a-InGaZnO₄ (cooling rate 3 K/ps), O atom (bonded to 2 Ga and 1 Zn; 2.99 Å from the defect) at an O vacancy holding two H (charge 0; as two H on metals; the missing O was bonded to 1 In, 1 Ga and 1 Zn; nearest metals Zn at 2.1 Å, In at 2.1 Å, Zn at 2.7 Å, Ga at 3.0 Å and Ga at 3.1 Å) / HSE06 on r²SCAN geometries (remark: such values missed their lab check; a learned potential made the glass) / ¹⁷O quadrupole coupling constant (C_Q) -5.18 MHz